Calculated properties

1. bare Co(0001) surface relative to amorphous HfO2 with 6.7 OH nm⁻², initial uptake of tetrakis(dimethylamido)hafnium after the inhibitor acetylacetone (enol) (100 Pa; a full layer wherever it stays), precursor pressure at the surface 10 Pa: transition-state theory on rev-vdW-DF2//r²SCAN+rVV10 (no better than guessing on published processes) (remark: this method missed its lab check on sticking probabilities; first steps on ideal surfaces, not a film's selectivity; one patch of a glass that a learned potential made; the limits are for a further step that takes 1 s or no time; this approach missed its lab check on selectivity; uptake on Co(0001) is rough; uptake on HfO2 may be too low) lower bound on the base-10 logarithm of the uptake rate on Co(0001) relative to HfO2 at 150 °C -5.8, lower bound on the base-10 logarithm of the uptake rate on Co(0001) relative to HfO2 at 250 °C -4.5, log10(uptake rate on Co(0001) / uptake rate on HfO2) at 150 °C, upper limit 0.4, log10(uptake rate on Co(0001) / uptake rate on HfO2) at 250 °C, upper limit 3.2